Computed values

α-AlF3(01-12) with a single AlF3 ad-unit, added Al atom (originally bonded to 5 F) carrying 3 SCH3 (the surface has 3 F fewer), A = 1.92 nm² per surface cell | r2SCAN+rVV10 | atomic charge of Al from Bader analysis 2.45 e | Q_Bader(ligands, total) -2.22 e | outward shift of the Al atom 0.35 Å | length of the shortest bond between Al and a surface atom 1.87 Å | CN of Al to the surface (remaining bonds, excluding ligands) 2